CsSc3Zr2N6 in P63/mmc was studied in r²SCAN, where its enthalpy of formation equals -1.78 eV atom⁻¹. GeNb3S6 in #182 was studied in r²SCAN+rVV10, where its enthalpy of formation equals -1.14 eV atom⁻¹. Al2Ir6La2CsAs4 in #139 was studied in r²SCAN, where its enthalpy of formation equals -0.78 eV atom⁻¹. Within r²SCAN+U, WNbO5 in #15 is found to have an enthalpy of formation of -2.53 eV atom⁻¹. Within r²SCAN, Pt2Na6O in #225 is found to have an enthalpy of formation of -0.38 eV atom⁻¹. Sr2FeScO5 in Ima2 was studied in r²SCAN+U, where its enthalpy of formation equals -3.01 eV atom⁻¹. Within r²SCAN, Al2C3N6 in #44 is found to have an enthalpy of formation of -0.46 eV atom⁻¹. Within r²SCAN+rVV10, wurtzite zinc selenide is found to have an enthalpy of formation of -0.82 eV atom⁻¹. In the lab, ZnSe (F-43m) shows a formation enthalpy of -163 kJ/mol. Cs2Ca6Au2PbSb3 in P4mm was studied in r²SCAN+rVV10, where its enthalpy of formation equals -0.92 eV atom⁻¹. Al16BiAg15Te8S24 in #1 was studied in r²SCANh, where its enthalpy of formation equals -0.79 eV atom⁻¹. WNbTi2C4 in #119 was studied in r²SCAN, where its enthalpy of formation equals -0.68 eV atom⁻¹. HgAgNb in #67 was studied in r²SCAN, where its enthalpy of formation equals 0.11 eV atom⁻¹. Within r²SCANh, aluminum tantalate in #12 is found to have an enthalpy of formation of -3.22 eV atom⁻¹. Within HSE06, Pt3NiCs8As8 in #12 is found to have an enthalpy of formation of -0.59 eV atom⁻¹. Ti3Os2Cd2 in I4/mmm was studied in r²SCAN, where its enthalpy of formation equals -0.43 eV atom⁻¹. Within r²SCAN+rVV10, PbBaTe2 in #141 is found to have an enthalpy of formation of -1.26 eV atom⁻¹.